{"compound": "gaseous Mg(NEt2)(OH)⁺", "system": "doublet, cation of: (diethylamido)(hydroxo)magnesium", "method": "ωB97X-D3(BJ)", "Mg-N distance [Å]": 2.041, "Mg-O distance [Å]": 1.730, "N-Mg-O angle [degrees]": 175}
{"compound": "gaseous Mg(NMe2)(OH)", "system": "name: (dimethylamido)(hydroxo)magnesium", "method": "ωB97X-D3(BJ)", "Mg-N distance [Å]": 1.891, "Mg-O distance [Å]": 1.767, "N-Mg-O angle [degrees]": 179}